Computed values

Q: What does PBE+D3 give for a 2D form of antimony telluride (#62) (1 layer)?
A: The CBM depth below vacuum is 4.2 eV.